Computed values

According to DFT (r2SCAN), tetragonal Sr2ZnGa3Al4 (P-4m2) has a density of states within about 0.2 eV of the Fermi level of 0.176 states/eV per atom.
At the rev-vdW-DF2 level, HfTiTe6 (Pm) shows a density of states within about 0.2 eV of the Fermi level of 0.347 states/eV per atom.
At the hybrid DFT (HSE06) level, tetragonal TaPt (P4/nmm) shows a density of states within about 0.2 eV of the Fermi level of 0.323 states/eV per atom and a mean Fermi velocity of 7.398 10⁵ m/s.
At the WC level, cubic Ni3In (Pm-3m) (-2.4% [001] uniaxial strain) shows a density of states within about 0.2 eV of the Fermi level of 1.034 states/eV per atom, a mean Fermi velocity of 2.306 10⁵ m/s, a spin polarisation near the Fermi level of -46.11 % and a largest spin moment on one atom of 0.266 μB.
According to hybrid DFT (HSE06), C11b Ti2Pd ((100) plane strained biaxially by -1.5%) has a density of states within about 0.2 eV of the Fermi level of 0.457 states/eV per atom, a mean Fermi velocity of 5.754 10⁵ m/s, an energy relative to the unstrained cell of 6.306 meV/atom and a mean in-plane stress, positive in tension of -4.003 GPa.
According to SG4, Si2CGe (P-4m2) has a density of states within about 0.2 eV of the Fermi level of 0.150 states/eV per atom.
According to hybrid DFT (HSE06), hexagonal TiAlSi (P-62m) (in the unit cell of ScAlSi) has a density of states within about 0.2 eV of the Fermi level of 0.612 states/eV per atom.
According to DFT (r2SCAN), hexagonal Hf2InN (P63/mmc) has a density of states within about 0.2 eV of the Fermi level of 0.343 states/eV per atom.
At the DFT (PBEsol) level, tetragonal Zr3In2Si (P4/mmm) shows a density of states within about 0.2 eV of the Fermi level of 0.595 states/eV per atom, a shear modulus (Hill average) of 29.21 GPa, a Young's modulus (Hill average) of 80.55 GPa, an elastic constant C11 of 180.7 GPa, an elastic constant C12 of 64.19 GPa and an elastic constant C13 of 84.24 GPa.
At the TPSS level, Sc4P3Se (Pm-3m) shows a density of states within about 0.2 eV of the Fermi level of 0.206 states/eV per atom.
At the HSE03 level, YPd2Al (P63/mmc) (+2.25% shear strain between [11-20] and [1-100]) shows a density of states within about 0.2 eV of the Fermi level of 0.486 states/eV per atom, an energy relative to the unstrained cell of 0.534 meV/atom and a shear stress of 0.552 GPa.
At the HISS level, monoclinic Pd5Al (C2/m) shows a density of states within about 0.2 eV of the Fermi level of 0.345 states/eV per atom.
According to hybrid DFT (HSE06), Ti6GaSb (Pm-3) has a density of states within about 0.2 eV of the Fermi level of 1.088 states/eV per atom.
According to DFT (PBEsol), alpha-TiAu has a density of states within about 0.2 eV of the Fermi level of 0.519 states/eV per atom, a mean Fermi velocity of 4.037 10⁵ m/s, a Drude plasma energy (mean over directions) of 4.021 eV, a Drude plasma energy (in the basal plane) of 4.432 eV, a Drude plasma energy (along c) of 3.038 eV and a resistivity times mean free path, ρλ (mean over directions) of 13.79 10⁻¹⁶ Ω m².
At the DFT (r2SCAN) level, TiCu2Al (Fm-3m) (-1.5% uniaxial strain along [110]) shows a density of states within about 0.2 eV of the Fermi level of 0.396 states/eV per atom, a mean Fermi velocity of 5.304 10⁵ m/s, an energy relative to the unstrained cell of 1.234 meV/atom and a uniaxial stress, positive in tension of -2.332 GPa.
At the DFT-LDA level, hexagonal MoIr3 (P63/mmc) shows a density of states within about 0.2 eV of the Fermi level of 0.571 states/eV per atom.